Computed values

r2SCAN+U predicts that NaFe(SO4)F·2H2O [P21/m] has a 2p-projected electron count per O site in the occupied bands of 5.0, an O 2p-band center vs. VBM (occupied states) of -5.09 eV, a 2p-projected electron count per F site in the occupied bands of 5.8 and a F 2p-band center vs. VBM (occupied states) of -5.37 eV.
DFT-r2SCAN gives CaIrAs [P213] a wavelength of the dip in reflectivity of 670 nm and a dip reflectance of 43 %.